First-principles data

tetragonal ThOs2P2 (thorium osmium phosphide) (P4/nmm), (100) facet by DFT (r2SCAN) => surface energy 1.62 J/m2
monoclinic ordered Ba0.2Sr0.8O (C2/m) by r2SCAN+rVV10 => volume 17.8 Å³/atom
orthorhombic CsCuHfSe3 (cesium copper hafnium selenide) (Cmcm) by r2SCAN+rVV10 => magnetic moment 0.00 μB/atom
orthorhombic CuI (copper iodide) (Pnma), (201) facet by r2SCAN+rVV10 (remark: perhaps lowered by a distortion) => surface energy 0.27 J/m2
Tl2SrO2 (P63mc) by rev-vdW-DF2 => magnetic moment 0.00 μB/atom
tetragonal Ge1 O6 Si1 Sn1 (P42nm) by a calculation of effective masses (r2SCAN on HSE06's structure, without spin-orbit coupling) => density-of-states mass of the electrons 0.30 mₑ, density-of-states mass of the holes 1.46 mₑ, mean hole mass 1.49 mₑ, electrons' least distance to the next band, among the states near their edge 2.20 eV, electron mass in the lightest direction 0.27 mₑ, electron mass in the heaviest direction 0.33 mₑ
cubic intermetallic Ba4IrPb12 (Im-3m) by DFT (r2SCAN) => bulk modulus 42 GPa
Pd3Pb2S2 (R-3m), compare: structure by RPBE => volume in RPBE 22.42 Å³ per atom, formation energy in RPBE -0.387 eV per atom
monoclinic As2 Ba1 S6 Sr2 (Cc), NM calculation by optB86b-vdW => density 3.85 g/cm³
Zn24Be7SnTe32 (P-43m) by HSEsol => theoretical band gap with spin-orbit coupling 1.58 eV, density 5.62 g/cm³, energy above competing phases 35 meV/atom
Sr3Sc4Zn10 (P-6m2) by DFT (PBEsol) => mean surface energy of the equilibrium shape 0.64 J/m², share of the equilibrium shape on its main form of face 61 %, flatness of the equilibrium shape 3.13, elongation of the equilibrium shape 1, sphericity of the equilibrium shape 0.74, formation energy of a 5 nm particle -0.171 eV per atom
Ag3F5 (C2/m) by DFT (r2SCAN) => theoretical band gap 0.00 eV